a-SiO_x with x = 1.5 (simulation cell: Si44O66), reaction Si-O + NH3 → Si-NH2 + H-O of one molecule with one Si-O bond, after reaction at a typical 1.61 Å bond between the Si under attack (4 O neighbors) and the leaving O (2 Si neighbors, bond angle 165°) by r2SCAN+rVV10 (remark: the glass is a bond-switching model; other bonds change too) => attacked-Si Bader charge 3.22 e, Bader effective charge of the departing O atom -1.47 e, net Bader charge on the reacting molecule's N -1.67 e, partial charge (Bader) on the transferred H 0.65 e
amorphous SiC:H with a hydrogen content of 42 at.% (simulation cell Si40C44H60), reaction Si-CH3 + HBr → Si-Br + CH4 of one molecule with one Si-CH3 bond, at one 1.87 Å bond picked for a low transition state, with the attacked Si bonded to 1 H and 3 C, and the leaving C to 3 H and 1 Si at angles of 107°, 112° and 114° to the bond, with the molecule beside it, before it reacts by r2SCAN+rVV10 (remark: the glass is a bond-switching model) => attacked-Si Bader charge 2.71 e, Bader effective charge of the departing C atom -0.72 e, net Bader charge on the reacting molecule's Br -0.13 e, partial charge (Bader) on the transferred H 0.15 e